r²SCAN+rVV10//rev-vdW-DF2 gives the reaction cyclo[CCHCHCHCHCH]* → cyclo[CCCHCHCHCH]* + H* on Ru(0001) (remark: the same calculation in rev-vdW-DF2 missed its lab check) an activation barrier relative to the adsorbed reactant of 1.18 eV.

RPBE//rev-vdW-DF2 predicts that COOH(ads) → COH(ads) + O(ads) on the Mo(110) surface has an activation barrier relative to the adsorbed reactant of 0.34 eV.